Simulation summary

Q: What does DFT (PBEsol) give for Al7CoNi4 in P2/m, monoclinic (under 4 GPa pressure)?
A: The mean density of states in a window of roughly ±0.4 eV centred on E_F is 0.463 states/eV per atom.

Q: What does DFT (PBEsol) give for HfTi2N3 in C2/m?
A: The mean density of states in a window of roughly ±0.4 eV centred on E_F is 0.381 states/eV per atom.

Q: What does r²SCAN+rVV10 give for thiospinel CuS4Ti2 in Fd-3m, cubic (+2% (001) biaxial strain) (remark: doubtful)?
A: The mean density of states in a window of roughly ±0.4 eV centred on E_F is 0.466 states/eV per atom.

Task: estimate the revPBE result for Cu2Ge2HfTi in I4mm, tetragonal.
Answer: mean density of states in a window of roughly ±0.4 eV centred on E_F 0.373 states/eV per atom